r²SCAN+U+rVV10 shifted to the HSE06 gap predicts that Tl₃MnCl₅ (I4/mcm) has an onset of direct absorption at 1 per μm of 3.93 eV, a theoretical onset above band gap of 0.02 eV, an onset of direct absorption at 10 per μm of 4.63 eV, a direct absorption at 589 nm of 0.00 per μm and an efficiency of an ideal solar cell 0.5 μm thick by direct absorption of 0.1 %.